With DFT (r2SCAN), we obtain for La2CoRuSi2 (space group P-4m2) an average volume per atom of 21 A^3/atom.